With HSE, we obtain for BaRa$_3$F$_8$ (Pm$\bar{3}$m) a bulk modulus of 54 GPa.
With GGA-PBEsol, we obtain for the (001) surface of TiVGe (I4/mmm) (6.9 Å thick) a mean density of states in a window of roughly ±0.2 eV centred on E$_F$ of 0.834 states/eV per atom.
With r²SCAN, we obtain for a neutral Sb-on-Sc antisite (next to 6 Sb) in Sc3Sb2S (P-3m1) (24-atom cell) a mean density of states in a window of roughly ±0.4 eV centred on E$_F$ of 0.331 states/eV per atom.
Calculations on ScPtZn (P$\bar{6}$2m) with HSE yield a formation enthalpy of -1.0 eV per atom.
Calculations on Mn$_\text{Ir}$ (4-fold site) in La$_2$Ir$_3$CuP$_4$ (C222) (1 out of 9) with r²SCAN yield a unit-cell edge length a of 6.000 Å, a b-axis lattice constant of 6.028 Å, a unit-cell edge length c of 9.518 Å, a mean dopant–neighbour distance over the 4 closest atoms of 2.518 Å and an atomic volume change ΔΩ/Ω$_0$ of 0.794 %.
Calculations on the (110) surface of Cd$_2$OSe (I$\bar{4}$2d) (7.9 Å thick) with HISS yield an ionization energy of 6.5 eV.
Calculations on ScBi4SbTe9 (Cm) with DFT-LDA yield a calculated direct gap E$_g$,dir of 0.835 eV.
Calculations on Li$_\text{Cu}$ in Zr$_4$CuAs (P4/mcc) (1 out of 4) with r²SCAN yield a mean density of states in a window of roughly ±0.4 eV centred on E$_F$ of 0.854 states/eV per atom.
With HSE, we obtain for In$_\text{Mg}$ in MgY$_3$Zn$_4$ (R$\bar{3}$m) (1 out of 4) (remark: doubtful: it includes the strain energy of another functional's geometry) a ΔE$_{sub}$ of -0.2 eV.
Calculations on the (001) surface of VNi (P4/nmm) (10.8 Å thick) with PBEsol+SOC yield an electron work function of 3.9 eV.
Calculations on the (100) surface of CaRhSi (P4/nmm) (8.2 Å thick) with r²SCAN yield a surface formation energy of 1.2 J m-2.
With GGA-PBEsol, we obtain for SrIr2Si2 (I4/mmm) a formation enthalpy of -0.9 eV per atom.
With PET-OMat-S (machine-learned potential), we obtain for ZnCu$_2$Al$_2$Te$_6$ (P1) a bulk modulus of 31 GPa.
Calculations on anti-rutile Ti$_2$N with GGA-PBEsol yield a mean density of states in a window of roughly ±0.4 eV centred on E$_F$ of 0.505 states/eV per atom.
Calculations on the (100) surface of Ru$_2$PtAl$_3$ (Cmmm) (8.4 Å thick) with GGA-PBEsol yield a surface formation energy of 2.5 J m-2.
With HLE17, we obtain for MoSi2-type Ti2Pd (I4/mmm) a mean density of states in a window of roughly ±0.4 eV centred on E$_F$ of 0.995 states/eV per atom.